We ran r2SCAN meta-GGA on an In atom (bonded to 4 O; to 5 O without the defect; 2.49 Å from the defect) at an O vacancy (charge 0; the missing O was bonded to 4 In; nearest metals In at 2.0 Å, In at 2.1 Å, In at 2.5 Å, In at 2.5 Å and Ga at 3.5 Å) in a-InGaZnO$_4$ (low density, 5.53 g/cc) (remark: such values missed their lab check, which had only other elements; a learned potential made the glass) and found that its quadrupole coupling C_Q of ¹¹⁵In is 283 MHz and its field-gradient asymmetry η is 0.23.